Calculated properties

Formula & Space group & Method & Result \\
\hline
PdC10N2H10Cl6 & P-1 & r2SCAN+rVV10 & calculated band gap 2.08 eV \\
Fe8NbW3 & #156 & r²SCAN & magnetisation 1.52 T; spin polarisation at Fermi level 4 % \\